Simulation summary

HSE06 gives a La_Hf-Lu_Hf pair in monoclinic HfO2 [P21/c] (charge -1, spin 1/2, about C1 symmetry, nucleus: O with 1 O at 2.13 Å, 3 Hf at 2.19 to 2.21 Å and 1 Lu at 2.47 Å, 2.13 Å from the atom with the most spin) (remark: this charge is never the stable one) a principal ¹⁷O hyperfine value (smallest in size) of -6.81 MHz, a principal ¹⁷O hyperfine value (middle in size) of -7.20 MHz, a principal ¹⁷O hyperfine value (largest in size) of -201 MHz and a core-polarization part of the isotropic ¹⁷O hyperfine coupling of 55.4 MHz.
PBEsol gives the band of the Si-O stretch of OH bonded to Si (mixed with the bend of OH bonded to Si; one mode per cell) at the reacting site after the step O-Hf(OMe)3* → O-HfH(OMe)2* + H2C=O (earlier: Hf(OMe)4 monomer binds at O-H and loses OMe as MeOH) on (101) surface of α-cristobalite SiO2 with 4.9 Q³ silanols/nm² (1.6 nm² cell) (remark: not checked against measurements; another conformer than in r2SCAN+rVV10; the product may have lower forms; rough, from few k-points) an infrared intensity (per cell, summed over both in-plane directions) of 130 km/mol.